Computed values

| compound | space group | system | theory | remark | result |
|---|---|---|---|---|---|
| CoNiSi4 | C2/m | +3% uniaxial strain along [001] | GGA-PBE | - | electronic density of states near the Fermi level (within about 0.4 eV) 0.203 states/eV per atom; strain energy E_s 6.543 meV per atom; uniaxial stress (tension positive) 5.454 GPa |
| Si6CGe5 | P3m1 | at 2 GPa | PW91 | - | electronic density of states near the Fermi level (within about 0.4 eV) 0.081 states/eV per atom |
| MgPdTe₄ | P2₁/c | on the lattice of MgNiTe4 | GGA-PBE | - | electronic density of states near the Fermi level (within about 0.4 eV) 0.496 states/eV per atom |
| Ta₂WMoSe₈ | Imm2 | - | DFT-LDA | - | electronic density of states near the Fermi level (within about 0.4 eV) 0.385 states/eV per atom |
| W2C | Pbcn | -2.4% biaxial strain in the (001) plane, other dimensions held | GGA-PBE | - | electronic density of states near the Fermi level (within about 0.4 eV) 0.455 states/eV per atom; strain energy E_s 38.51 meV per atom; mean biaxial stress (tension positive) -21.45 GPa |
| Ti₆Ni₇Ga₁₆ | Fm3̄m | at 4.5 GPa | DFT-LDA | - | electronic density of states near the Fermi level (within about 0.4 eV) 0.425 states/eV per atom |
| RhCo | Imma | - | GGA-PBEsol | - | electronic density of states near the Fermi level (within about 0.4 eV) 1.473 states/eV per atom; spin polarization P close to the Fermi level -15.84 %; largest single-site spin moment (m_max) 1.675 μ_B; energy difference ΔE with respect to the R3̄m ordered configuration -4.651 meV per atom |
| TaNb₅N₆ | P6̄2m | -0.8% biaxial strain in the (0001) plane | revPBE | - | electronic density of states near the Fermi level (within about 0.4 eV) 0.196 states/eV per atom; strain energy E_s 2.917 meV per atom; mean biaxial stress (tension positive) -5.747 GPa |
| Ba2AuGaF8 | P4mm | - | PBE+D3(BJ) | - | electronic density of states near the Fermi level (within about 0.4 eV) 0.139 states/eV per atom |
| ordered NiIn₁.₂₅Ga₀.₇₅ | P4̄3m | - | DFT-LDA | doubtful | electronic density of states near the Fermi level (within about 0.4 eV) 0.403 states/eV per atom |
| ordered W₀.₅Mo₀.₅Al₅ | P312 | - | AM05+SOC | - | electronic density of states near the Fermi level (within about 0.4 eV) 0.198 states/eV per atom |
| Ir₂CoNi₅Si₈ | Pm | +1.5% biaxial strain in the (001) plane | GGA-PBE | - | electronic density of states near the Fermi level (within about 0.4 eV) 0.330 states/eV per atom; strain energy E_s 4.975 meV per atom; mean biaxial stress (tension positive) 4.211 GPa |
| Zr₂Fe₃Ga | P6₃/mmc | - | GGA-PBEsol | - | electronic density of states near the Fermi level (within about 0.4 eV) 0.710 states/eV per atom; spin polarization P close to the Fermi level 2.78 %; largest single-site spin moment (m_max) 1.485 μ_B |
| Nb3MoRu5Co3 | Pmm2 | +1% uniaxial strain along [001] | GGA-PBE | - | electronic density of states near the Fermi level (within about 0.4 eV) 1.083 states/eV per atom; strain energy E_s 0.623 meV per atom; uniaxial stress (tension positive) 1.901 GPa |
| Ta₂WTiO₈ | Pm | - | GGA-PBE | - | electronic density of states near the Fermi level (within about 0.4 eV) 0.479 states/eV per atom |
| Mo₃SnS₈ | Pmm2 | +2.4% biaxial strain in the (010) plane | GFN1-xTB (tight binding) | doubtful: it relaxed to a cell whose proportions differ from the given one's by over 8% | electronic density of states near the Fermi level (within about 0.4 eV) 0.202 states/eV per atom; strain energy E_s 11.06 meV per atom; mean biaxial stress (tension positive) 3.921 GPa |
| hexagonal Mg₂Ni | P6₂22 | - | LDA (VWN) | - | electronic density of states near the Fermi level (within about 0.4 eV) 0.500 states/eV per atom |
| InB₅As₆ | Amm2 | - | r2SCAN+rVV10 | - | electronic density of states near the Fermi level (within about 0.4 eV) 0.081 states/eV per atom |
| YSc₂N₃ | P3̄m1 | +1% biaxial strain in the (0001) plane, other dimensions held | GGA-PBE | - | electronic density of states near the Fermi level (within about 0.4 eV) 0.036 states/eV per atom |
| CaSnCuO₃ | P4mm | - | rev-vdW-DF2 | - | electronic density of states near the Fermi level (within about 0.4 eV) 0.288 states/eV per atom |
| Ni8Ge3Si5 | Pm | -2.25% biaxial strain in the (001) plane, other dimensions held | DFT-LDA | - | electronic density of states near the Fermi level (within about 0.4 eV) 0.278 states/eV per atom |
| NbSSe | P3m1 | - | GFN1-xTB (tight binding) | - | electronic density of states near the Fermi level (within about 0.4 eV) 1.043 states/eV per atom |
| ZrTaC2 | Imma | - | GGA-PBEsol | - | electronic density of states near the Fermi level (within about 0.4 eV) 0.273 states/eV per atom; energy difference ΔE with respect to the R3̄m ordered configuration 18.89 meV per atom |
| TiCu₃Al₈ | C222 | - | GGA-PBEsol | - | electronic density of states near the Fermi level (within about 0.4 eV) 0.414 states/eV per atom |
| Ag₄GeSe₂S₂ | P4̄2₁m | - | GGA-PBEsol | doubtful | electronic density of states near the Fermi level (within about 0.4 eV) 0.072 states/eV per atom |
| RhCo₁₁ | Pmm2 | - | DFT-LDA | - | electronic density of states near the Fermi level (within about 0.4 eV) 1.179 states/eV per atom; spin polarization P close to the Fermi level -20.67 %; largest single-site spin moment (m_max) 1.653 μ_B |
| Ba₂AuInCl₈ | P4mm | - | DFT-LDA | - | electronic density of states near the Fermi level (within about 0.4 eV) 0.123 states/eV per atom |
| MgMn4S6 | R-3 | - | GGA-PBEsol | - | electronic density of states near the Fermi level (within about 0.4 eV) 0.572 states/eV per atom; spin polarization P close to the Fermi level -1.47 %; largest single-site spin moment (m_max) 3.154 μ_B |
| TaWMo2Se8 | P3m1 | - | PBE+D3(BJ) | - | electronic density of states near the Fermi level (within about 0.4 eV) 0.201 states/eV per atom |
| Be₂NiZnAl₂ | Pm | - | DFT-LDA | - | electronic density of states near the Fermi level (within about 0.4 eV) 0.324 states/eV per atom |
| Pd₃Bi₂Se₂ | C2/m | - | GGA-PBEsol | - | electronic density of states near the Fermi level (within about 0.4 eV) 0.338 states/eV per atom |
| W₂CrO₉ | P4/mmm | - | LAK | - | electronic density of states near the Fermi level (within about 0.4 eV) 0.297 states/eV per atom; largest single-site spin moment (m_max) 1.501 μ_B |